Task: estimate the optB88-vdW//rev-vdW-DF2 result for the reaction Rh(EtCp)(chd)* → Rh(cyclo[CH2CHCHCHCHCH])(EtCp)* + H* on Rh(211) precovered with 7.9 NH per nm² (1.78 nm² cell, chd: 1,3-cyclohexadiene) (remark: the same calculation in rev-vdW-DF2 missed its lab check on clean surfaces' barriers).
Answer: energy barrier for the surface reaction from the adsorbed initial state 1.55 eV and ETS relative to the gas-phase reactant 0.36 eV

Q: What does ωB97M-V/SMD//B3LYP-D4 give for the fourth transition state in the aqueous cleavage of the Si-N bond of Si(NH2)2-NH in the ring Si(NH2)2NH(SiH2NH)3 (a cluster model of silicon nitride) by water (3 further explicit waters, in pure water, associative path; at this point: Si-N breaks)?
A: The WBI of the Si–N bond to the leaving group is 0.18, the net atomic charge of the silicon centre from intrinsic atomic orbitals is 1.74 e and the q_IAO(leaving N) is -0.98 e.